| crystal | case | functional | remark | intrinsic barrier from the adsorbed state [eV] | energy of the TS referenced to the separated reactants [eV] | max_(i<j) (Ej − Ei) along the reaction path [eV] |
|---|---|---|---|---|---|---|
| OH-covered SiO2 (101) surface (α-cristobalite model) with 4.9 (Si-O)3Si-OH groups per nm² | etch step (*NH)2(*O)SiF + H(g) → (*NH)(*O)SiHF + *NH• (H• breaking the Si-N back bond, from the Si side; NH in place of two of the site's O neighbours), 1.63 nm² supercell | ωB97M-V//r2SCAN+rVV10 with a CCSD(T) cluster correction | this method missed its lab check on barriers; semilocal DFT tends to lower or remove radicals' barriers | 1.34 | 1.34 | 1.34 |